Computed values

We ran AM05 on rhombohedral Hg6BeSe5Te2 (R3m) and found that its calculated bandgap energy is 0.0 eV.

When Ga5N2PAs2 (Cm) is calculated with r²SCAN, the d_avg (Ga site to first-shell neighbours) is 2.154 Å.

When trigonal OsTa2 (P-3m1) is calculated with HSE06, the elastic stiffness c33 is 454.6 GPa, the elastic stiffness c44 is 165.6 GPa, the Poisson's ratio (Voigt–Reuss–Hill average) is 0.277, the v_L (polycrystal) is 5.073 km/s, the transverse acoustic velocity v_T in polycrystalline form is 2.819 km/s and the θ_D from elastic constants is 368.0 K.

When orthorhombic CdMg3Ba2Ge4 (C222) is calculated with PET-OMat-S (machine-learned potential), the VRH shear modulus G is 32.65 GPa, the Hill-averaged Young's modulus is 77.26 GPa, the highest zone-center phonon frequency of the computed cell is 248.8 cm^-1, the alloy formation enthalpy from the I4/mmm parent compounds BaMg2Ge2 and BaCd2Ge2 is -3.880 meV atom⁻¹, the Poisson's ratio (Voigt–Reuss–Hill average) is 0.183 and the v_L (polycrystal) is 4.133 km/s.

When antiperovskite AlSc3C (Pm-3m) is calculated with SCAN+rVV10, the density of states within about 0.2 eV of the Fermi energy is 0.131 states/eV per atom.

We ran rSCAN on cubic Cu3Cr (Fm-3m) (remark: not the ground state) and found that its magnetic moment per atom is 1.0 μ_B/atom.

We ran r²SCAN on cubic Ga3Y (Pm-3m) (remark: without LO-TO splitting) and found that its top zone-centre optical mode is 212 cm^-1.

We ran PBEsol on monoclinic ZnCd3Te4 (Pm) and found that its volume is 33 A^3/atom.